Computed values

Formula & Symmetry & Case & Functional & Result \\
\hline
polar orthorhombic HfO$_2$ & Pca2$_1$, No. 29 & $\mathrm{Ta_{Hf}}$-$\mathrm{Si_{Hf}}$ associate, charge -1, C1 symmetry, atom: the defect's Si, with 3 O as neighbours & RPBE at r2SCAN's lattice & highest local vibrational mode (LVM) frequency with only this atom allowed to move 413 cm⁻¹ \\
BN & F-43m, No. 216 & $\mathrm{V_{B}}$-$\mathrm{C_{N}}$ associate, charge -1, nearly C3v symmetry, atom: the defect's C, with 3 B as neighbours & PBEsol at r2SCAN's lattice & highest local vibrational mode (LVM) frequency with only this atom allowed to move 967 cm⁻¹ \\
zinc-blende InP & - & $\mathrm{O_{P}}$-$\mathrm{N_{P}}$ associate, charge -1, C1 but nearly Cs symmetry, atom: the defect's O, with 3 In as neighbours & r²SCAN & highest local vibrational mode (LVM) frequency with only this atom allowed to move 425 cm⁻¹; second-highest vibrational wavenumber from the single-atom partial Hessian (all other atoms frozen) 368 cm⁻¹; ν̃_E (softest axis, all other atoms fixed) 147 cm⁻¹ \\
C-type Y$_2$O$_3$ & - & $\mathrm{H_{i}}$-$\mathrm{Zr_{Y}}$ associate, charge -1, C1 symmetry, atom: the defect's H, with 4 Y and 6 O as neighbours & r²SCAN & highest local vibrational mode (LVM) frequency with only this atom allowed to move 1174 cm⁻¹; second-highest vibrational wavenumber from the single-atom partial Hessian (all other atoms frozen) 1104 cm⁻¹; ν̃_E (softest axis, all other atoms fixed) 931 cm⁻¹ \\